Simulation summary

- α-Cr, +1% biaxial (001) strain at constant perpendicular cell length: DFT (r2SCAN) (remark: doubtful: two programs disagree under PBEsol) E(ε) − E(0) 4.744 meV per atom
- NbVBr$_{6}$ (Fm$\bar{3}$m, #225): DFT (r2SCAN) average DOS within approximately ±0.2 eV of the Fermi level 0.553 states/eV per atom, spin polarisation near the Fermi level -99.27 %, largest atomic spin magnetic moment 2.578 Bohr magnetons